Simulation summary

freestanding (010)-oriented Hf0.5Zr0.5O2 thin film 6 cation layers thick, cut from the ferroelectric orthorhombic Pca2_1 phase, polar axis c, Hf and Zr in alternate planes, 2×1 cell, bare, doped with 2 Gd for Hf and 1 O vacancy per 53 Å² cell, dopants in the second cation layer / PBEsol on r2SCAN+rVV10 geometries (remark: the same calculation in r2SCAN+rVV10 missed its lab check; includes a move of the O vacancy to the surface; the doped film is only metastable with the dopants in the middle; includes a rearrangement of a face with the dopants in the middle) / segregation energy from the film's middle (negative if favorable) 0.066 eV per Gd
β-Si3N4(0001) with 6.0 NH2 and 6.0 NH per nm², band of the antisymmetric N-H stretch of NH2 bonded to Hf (3 modes per cell) at the reacting site before the step N-H* + N-Hf(NH2)3* → (N)2Hf(NH2)2* + NH3 (earlier: HfCl4 binds at N-H and loses Cl as HCl, then NH3 replaces the grafted group's Cl with NH2, releasing HCl (three times)), 1.5 nm² cell / r2SCAN+rVV10 (remark: not checked against measurements) / infrared intensity (per cell, field normal to the surface) 0.1 km/mol